DFT-PBEsol predicts that a single Mg adatom on W(211) has a nearest-neighbor W distance at the lowest-energy site of 2.80 Å, an adatom height at the lowest-energy site, relative to the outermost atom of the clean surface of 1.54 Å, a Bader charge at the most stable site of 1.18 e and an abs(m_s) of the adatom from Hirshfeld partitioning, lowest-energy adsorption site of 0.00 Bohr magnetons.